Simulation summary

C4O6 (P2_1/c) was studied in r2SCAN+D3(BJ) (remark: doubtful), where its lattice constant a equals 4.740 Å and its lattice constant c equals 9.126 Å. CaBiSbTiO6 (R3) was studied in DFT (r2SCAN) (remark: doubtful: two programs disagree under PBEsol), where its static dielectric constant equals 20.7. Zn6TiO8 (Fm-3m) was studied in optPBE-vdW, where its elastic constant C44 equals 63.46 GPa, its Poisson's ratio (Hill average) equals 0.346, its longitudinal speed of sound in a polycrystal equals 5.958 km/s, its transverse speed of sound in a polycrystal equals 2.894 km/s and its elastic Debye temperature equals 437.0 K. Within PET-MAD-S 1.6 (machine-learned potential), CaSn4 (I4/mmm) (remark: without LO-TO splitting) is found to have a highest zone-center phonon frequency of 131 cm-1. GaGeSb (P-3m1) was studied in PET-OMAD-S (machine-learned potential), where its volume equals 26.8 Å³/atom. Au2AsPSe8 (C2) was studied in AM05, where its volume equals 27.1 Å³/atom. Within DFT (r2SCAN), Zr2CO (P4mm) (in the Zr2CN lattice) is found to have a calculated band gap of 0.00 eV. Within TM, Hf2Pt2ZnHg (P-1) is found to have a density of states within about 0.4 eV of the Fermi level of 0.399 states/eV per atom. AlInTeS5 (P1) was studied in DFT-LDA (remark: doubtful), where its hole mass (harmonic mean over directions) equals 1.611 m_e. Within r2SCAN+D3(BJ)-ATM, CdZrZnSn (Pmmm) is found to have a volume of 19.6 Å³/atom. Nb2O2IBr3 (P1) was studied in HSE06+D3(BJ), where its calculated band gap equals 1.75 eV. CuZn3Te4 (P-43m) (+2% biaxial strain in the (110) plane) was studied in TM (remark: doubtful: the k-mesh, or the interpolation on it, may be too coarse), where its density of states within about 0.2 eV of the Fermi level equals 0.500 states/eV per atom.